First-principles data

compound  symmetry  functional  remark  formation energy per atom [eV atom⁻¹]
Nb4W2Si3Ge  #71  SOGGA  doubtful: it includes the strain energy of another functional's geometry  -0.54